Simulation summary

ThH2Cl2 (space group R-3m) | r2SCAN+rVV10 | band centre from the valence band top (filled shells, Cl 3p): -2.09 eV
KAgS (space group Pnma) | r2SCAN+rVV10 | volume: 30 Å³/atom
SrRhSn5 (space group P4/mmm) | r2SCAN meta-GGA | volume: 25 Å³/atom
BaSrZn (space group P4/nmm) | r2SCAN+rVV10 | field gradient Vzz (Ba): -1.46 ×10²¹ V/m² | field gradient's asymmetry (Ba): 0.00 | quadrupole coupling size (Ba): 8.32 MHz | highest NQR line (Ba): 4.16 MHz | field gradient Vzz (Sr): 0.99 ×10²¹ V/m² | field gradient's asymmetry (Sr): 0.00
La5Pd2Bi (space group I4/mcm) | r2SCAN meta-GGA | nearest neighbours (La–Pd): 3.12 Å | nearest neighbours (La–Bi): 3.52 Å
Y(NH3)Br3 (space group P-1) | r2SCAN+rVV10 | mean electron effective mass: 2.40 m_e
AgCu2TeO6 (space group C2/c) | r2SCAN meta-GGA | energy above hull: 94 meV/atom | cohesive energy: 3.66 eV/atom | density: 5.60 g/cm³ | formation energy with spin-orbit coupling: -0.658 eV/atom
C8H6ClNO3 (space group P43) | r2SCAN+rVV10 | energy above hull: 373 meV/atom | cohesive energy: 4.99 eV/atom | density: 1.63 g/cm³